At the r²SCAN level, tetragonal Pt4SeS3 (space group P-4m2) shows an optical permittivity ε_opt of 13.2, an ionic dielectric constant ε_ion of 1.12, a refr. index of 3.63, a birefringence of 0.780, a normal-incidence reflectance below the band gap of 0.323 and an electronic polarizability volume of 29.7 Å³ per formula unit.